Calculated properties

crystal & system & method & remark & result \\
\hline
a-In-Zn-O (cation ratio In:Zn = 1:2) & O atom (bonded to 2 In and 2 Zn; 3.58 Å from the defect) at an O vacancy holding two H (charge 0; as two H on metals; the missing O was bonded to 1 In and 3 Zn; nearest metals Zn at 1.8 Å, In at 1.8 Å, Zn at 2.2 Å, Zn at 2.7 Å and In at 3.2 Å) & HSE06 on r2SCAN geometries & such values missed their lab check; a learned potential made the glass & C_Q(¹⁷O) -3.33 MHz \\
amorphous InGaZnO4 of low density (5.53 g/cm³) & O atom (bonded to 1 In and 2 Ga; 3.35 Å from the defect) at an O vacancy with one H 2.7 Å away (charge -1; as H on metal; the missing O was bonded to 2 In and 1 Zn; the metals nearest to the vacant site are Zn at 1.7 Å, In at 1.7 Å, In at 2.3 Å, Zn at 3.2 Å and In at 3.3 Å) & HSE06 on r2SCAN geometries & such values missed their lab check; a learned potential made the glass; metals trap two of the electrons, and in HSE06 such forms are almost never as stable as charge +1 & C_Q(¹⁷O) 4.07 MHz \\
amorphous In-Ga oxide (In:Ga = 2:1) & O atom (bonded to 1 In and 2 Ga; 3.15 Å from the defect) at an O vacancy (charge +2; the missing O was bonded to 2 In and 1 Ga; nearest metals Ga at 1.9 Å, In at 2.5 Å, In at 2.8 Å, In at 3.2 Å and In at 3.6 Å) & r²SCAN & such values missed their lab check; a learned potential made the glass; includes a lasting rearrangement of the glass & C_Q(¹⁷O) 5.81 MHz; EFG asymmetry parameter η 0.33 \\
a-In-Ga-O (cation ratio In:Ga = 1:1) & O atom (bonded to 3 In; 2.77 Å from the defect) at an O vacancy holding two H (charge 0; as two H on metals; the missing O was bonded to 2 In and 2 Ga; nearest metals Ga at 2.2 Å, Ga at 2.2 Å, In at 2.3 Å, In at 2.8 Å and In at 3.4 Å) & r²SCAN & such values missed their lab check; a learned potential made the glass & C_Q(¹⁷O) -3.26 MHz; EFG asymmetry parameter η 0.87 \\
a-In-Ga-O (cation ratio In:Ga = 1:2) & O atom (bonded to 3 Ga at 1.87 to 2.02 Å), defect-free, melt-quenched sample 6 & HSE06 on r2SCAN geometries & such values missed their lab check; a learned potential made the glass & C_Q(¹⁷O) 5.55 MHz \\
amorphous In-Ga-Zn oxide (In:Ga:Zn = 3:2:1) & O atom (bonded to 1 In, 1 Ga and 2 Zn at 1.87 to 2.10 Å), defect-free, quenched sample 8 & HSE06 on r2SCAN geometries & such values missed their lab check; a learned potential made the glass & C_Q(¹⁷O) 1.57 MHz \\
a-In-Zn-O (cation ratio In:Zn = 1:3) & O atom (bonded to 4 Zn; 3.90 Å from the defect) at an O vacancy holding one H (charge +1; as H on metal; the missing O was bonded to 1 In and 3 Zn; nearest metals In at 1.8 Å, Zn at 2.1 Å, Zn at 2.2 Å, Zn at 2.2 Å and In at 3.3 Å) & r²SCAN & such values missed their lab check; a learned potential made the glass & C_Q(¹⁷O) 3.44 MHz; EFG asymmetry parameter η 0.24 \\
amorphous In-Ga-Zn oxide (In:Ga:Zn = 5:1:3) & O atom (neighbours Ga at 1.89 Å (which has 5 O), In at 2.11 Å (4 O), In at 2.42 Å (6 O), In at 2.61 Å (6 O); 2.82 Å from the defect) at an O vacancy with one H 2.5 Å away (charge -1; as H on metal; the missing O was bonded to 2 In, 1 Ga and 1 Zn; the metals nearest to the vacant site are In at 1.8 Å, In at 1.9 Å, In at 2.7 Å, In at 3.3 Å and Ga at 3.6 Å) & r²SCAN & such values missed their lab check; a learned potential made the glass; it may ionize in a larger cell; metals trap two of the electrons, and in HSE06 such forms are almost never as stable as charge +1 & C_Q(¹⁷O) -2.54 MHz; EFG asymmetry parameter η 0.69 \\
amorphous oxide with a metal composition of In:Ga:Zn = 1:2:1 & O atom (bonded to 1 In, 1 Ga and 1 Zn; 3.82 Å from the defect) at an O vacancy holding one H (charge +1; as H on metal; the missing O was bonded to 1 In and 2 Zn; nearest metals Zn at 1.9 Å, In at 1.9 Å, Zn at 1.9 Å, Ga at 3.5 Å and Ga at 3.7 Å) & HSE06 on r2SCAN geometries & such values missed their lab check; a learned potential made the glass; includes a lasting rearrangement of the glass & C_Q(¹⁷O) 5.31 MHz \\
a-In-Ga-O (cation ratio In:Ga = 3:1) & O atom (bonded to 2 In and 1 Ga; 3.99 Å from the defect) at interstitial H (charge +1; as a hydroxyl; nearest metals In at 2.4 Å, In at 2.4 Å, In at 2.8 Å, In at 2.9 Å and In at 2.9 Å) & LAK on r2SCAN geometries & such values missed their lab check; a learned potential made the glass; the sign means little, as η is near 1 & C_Q(¹⁷O) -3.44 MHz \\
a-Ga-Zn-O (cation ratio Ga:Zn = 5:1) & O atom (bonded to 3 Ga and 1 Zn at 1.88 to 2.39 Å), defect-free, melt-quenched sample 5 & r²SCAN & such values missed their lab check; a learned potential made the glass & C_Q(¹⁷O) 3.02 MHz; EFG asymmetry parameter η 0.82 \\
amorphous Ga$_{2}$O$_{3}$ & O atom (bonded to 3 Ga; 2.50 Å from the defect) at an O vacancy with one H 2.4 Å away (charge -1; as H on metal; the missing O was bonded to 4 Ga; the metals nearest to the vacant site are Ga at 1.2 Å, Ga at 1.5 Å, Ga at 3.2 Å, Ga at 3.4 Å and Ga at 3.4 Å) & HSE06 on r2SCAN geometries & such values missed their lab check; a learned potential made the glass; metals trap two of the electrons & C_Q(¹⁷O) 6.03 MHz \\
amorphous Ga-Zn oxide (Ga:Zn = 1:5) & O atom (bonded to 1 Ga and 3 Zn; to 1 Ga and 2 Zn without the defect; 3.49 Å from the defect) at interstitial H (charge -1; as a hydroxyl; nearest metals Zn at 2.4 Å, Zn at 2.5 Å, Zn at 2.5 Å, Zn at 2.6 Å and Ga at 2.8 Å) & HSE06 on r2SCAN geometries & such values missed their lab check; a learned potential made the glass; metals trap two of the electrons, and in HSE06 such forms are almost never as stable as charge +1; includes a lasting rearrangement of the glass & C_Q(¹⁷O) -2.07 MHz \\
a-In-Zn-O (cation ratio In:Zn = 1:1) & O atom (bonded to 2 In and 2 Zn; 3.95 Å from the defect) at interstitial H (charge +1; as a hydroxyl; nearest metals In at 2.6 Å, In at 2.7 Å, In at 2.8 Å, Zn at 3.0 Å and In at 3.1 Å) & r²SCAN & such values missed their lab check; a learned potential made the glass & C_Q(¹⁷O) -2.07 MHz; EFG asymmetry parameter η 0.49 \\
amorphous In-Ga oxide (In:Ga = 1:5) & O atom (bonded to 1 In and 2 Ga at 1.84 to 2.26 Å), defect-free, quenched sample 3 & r²SCAN & such values missed their lab check; a learned potential made the glass & C_Q(¹⁷O) 6.10 MHz; EFG asymmetry parameter η 0.49 \\
amorphous Ga-Zn oxide (Ga:Zn = 2:1) & O atom (bonded to 1 Ga and 2 Zn; to 1 Ga and 3 Zn without the defect; 2.82 Å from the defect) at an O vacancy (charge 0; the missing O was bonded to 2 Ga and 1 Zn; nearest metals Zn at 1.5 Å, Ga at 1.6 Å, Ga at 1.8 Å, Ga at 3.1 Å and Ga at 3.3 Å) & r²SCAN & such values missed their lab check; a learned potential made the glass & C_Q(¹⁷O) 4.27 MHz; EFG asymmetry parameter η 0.03 \\